- CoAgCu3 (I4mm): r2SCAN+rVV10 DOS within ~0.4 eV of E_F 0.452 states/eV per atom, spin polarization near E_F -42.54 %, highest spin moment of any atom 1.940 Bohr magnetons
- Y2Pd2Ga3 (C2/m): DFT-HSE06 DOS within ~0.4 eV of E_F 0.449 states/eV per atom
- ordered Si0.5Ge0.125Sn0.375 (P3m1), In(Sn) (site 1 of 3), 8.33% In substitution: DFT-PBEsol DOS within ~0.4 eV of E_F 0.127 states/eV per atom
- AuCu4In (F-43m), Sn(In), 1/4 substitution: DFT-PBEsol DOS within ~0.4 eV of E_F 0.348 states/eV per atom
- YFe2GeP (I4mm), As(P), 1/5 substitution: r2SCAN+SOC DOS within ~0.4 eV of E_F 0.611 states/eV per atom
- LaZnIn (P31m), Al substituting for Zn (next to 3 In and 6 La), 1 in 9: DFT-PBEsol DOS within ~0.4 eV of E_F 0.687 states/eV per atom
- Y6Ga2Al (P-62m), Al(Y)^{0} (11-fold site), 27-atom supercell: SOGGA DOS within ~0.4 eV of E_F 1.150 states/eV per atom
- Ni7SiAl8 (I4/mmm), dopants close together: DFT-HSE06 DOS within ~0.4 eV of E_F 0.221 states/eV per atom
- Cr3CoTe8 (C2/m): rVV10 DOS within ~0.4 eV of E_F 0.649 states/eV per atom, spin polarization near E_F 20.62 %, G_Hill 16.24 GPa, polycrystalline Young's modulus (Hill) 43.05 GPa, highest spin moment of any atom 2.766 Bohr magnetons, Hill-averaged Poisson ratio 0.325
- Ca2Ru2O7 (I41/amd), Se substituting for Ru, 1 in 8: rev-vdW-DF2 DOS within ~0.4 eV of E_F 0.666 states/eV per atom
- Sc10Sn3Sb3 (P-62m): rev-vdW-DF2 DOS within ~0.4 eV of E_F 0.861 states/eV per atom
- Ir2Si (Pnma), Pt substituting for Ir (site 1 of 2), 1 in 16: DFT-HSE06 DOS within ~0.4 eV of E_F 0.354 states/eV per atom
- In2GaP2As (P-3m1): DFT-HSE06 DOS within ~0.4 eV of E_F 0.375 states/eV per atom
- tantalum(IV) sulfide (R-3m), Mg(Ta), 1/8 substitution: DFT-r2SCAN (remark: doubtful) DOS within ~0.4 eV of E_F 0.354 states/eV per atom
- Y6GaSn2 (P-62m), Va(Sn)^{0}, 27-atom supercell: DFT (LDA) DOS within ~0.4 eV of E_F 1.438 states/eV per atom
- CaLa3Se4 (Cmmm), I(Se) (next to 2 Ca and 4 La), 1/16 substitution: DFT-HSE06 DOS within ~0.4 eV of E_F 0.421 states/eV per atom
- Ba5Ag2Sn (Fmmm), Ag(i)^{0}, 32-atom supercell: DFT-HSE06 DOS within ~0.4 eV of E_F 0.733 states/eV per atom
- titanium aluminide (P3m1), Ta(Ti) (site 1 of 5), 1/20 substitution: DFT-r2SCAN DOS within ~0.4 eV of E_F 0.819 states/eV per atom
- VCuZn6 (P4/mmm), neutral vanadium antisite on the Zn site (next to 2 Cu, 2 V and 8 Zn), 32-atom supercell: DFT-HSE06 DOS within ~0.4 eV of E_F 0.288 states/eV per atom
- trinickel silicide (P6_3/mmc), Fe(Ni), 1/18 substitution: DFT-r2SCAN DOS within ~0.4 eV of E_F 0.680 states/eV per atom, spin polarization near E_F -18.56 %, total spin magnetic moment of the cell 4.135 Bohr magnetons, highest spin moment of any atom 2.931 Bohr magnetons
- W3Mo3Cr2N8 (P3m1), Sn substituting for Mo (site 2 of 3), 16.7% Sn: OFR2 DOS within ~0.4 eV of E_F 0.465 states/eV per atom
- Mg8YAg4 (C2/m), Mg(Ag)^{0}, 26-atom supercell: DFT-r2SCAN DOS within ~0.4 eV of E_F 0.466 states/eV per atom
- MgLa2Zn4Si3 (C222), Sb(Si) (4-fold site), 1/9 substitution: DFT-HSE06 (remark: doubtful) DOS within ~0.4 eV of E_F 0.283 states/eV per atom
- NbVAu10 (C2/m): optPBE-vdW (remark: not the ground state) DOS within ~0.4 eV of E_F 0.731 states/eV per atom, spin polarization near E_F 15.42 %, highest spin moment of any atom 2.361 Bohr magnetons, NbAu5–VAu5 mixing energy (Cmmm endmembers as reference) -2.749 meV atom⁻¹
- YScPd (Pnma): HISS DOS within ~0.4 eV of E_F 0.829 states/eV per atom
- Ca5Zn3 (Fmmm), Mg(Zn) (site 2 of 3), 1/12 substitution: HSEsol+SOC DOS within ~0.4 eV of E_F 0.674 states/eV per atom
- Pt5Cu4 (P1), Au substituting for Cu (site 1 of 4), 1 in 16: r2SCAN+D3(BJ)-ATM DOS within ~0.4 eV of E_F 0.774 states/eV per atom
- HfZr2TaSe8 (P2/m), Va(Se)^{0} (site 2 of 4), 24-atom supercell: HSE12 DOS within ~0.4 eV of E_F 0.187 states/eV per atom
- HfZr2N3 (P-6m2), neutral N vacancy (site 3 of 3), 48-atom cell: mBEEF DOS within ~0.4 eV of E_F 0.272 states/eV per atom
- Ni6In2BiSb (P-6m2), neutral Ni vacancy (next to 2 In, 6 Ni and 3 Sb), 30-atom cell: DFT-HSE06 DOS within ~0.4 eV of E_F 0.396 states/eV per atom
- Ba2AgZn4Ge3 (P-4m2), In substituting for Ag, 1 in 4: DFT-PBEsol DOS within ~0.4 eV of E_F 0.320 states/eV per atom
- HfPdZn4 (P6/mmm), N(i)^{0}, 36-atom supercell: HSE12s DOS within ~0.4 eV of E_F 0.256 states/eV per atom